Crystal & Symmetry & Method & Computed electronic band gap [eV] \\
\hline
Sb2Ga2S5Se & C2 & HSE & 1.98 \\
Ga7 In1 S3 Se5 & P3m1, #156 & PBE0 & 2.57 \\